{"formula": "beta-Si3N4", "sg": "P63/m", "case": "Ge–Hf defect pair (GeSi–HfSi), charge state -2", "xc": "r2SCAN", "QTAIM charge of a single N atom 1.2 Å away from the defect centre [e]": -1.88, "QTAIM charge of a single N atom 1.9 Å away from the defect centre [e]": -2.15, "average partial charge from Bader analysis of 2 nitrogen atoms 2.4 Å away from the defect center [e]": -2.19, "QTAIM charge of a single Si atom 2.7 Å away from the defect centre [e]": 3.11, "QTAIM charge of a single N atom 2.9 Å away from the defect centre [e]": -2.15, "QTAIM charge of a single N atom 3.0 Å away from the defect centre [e]": -2.16}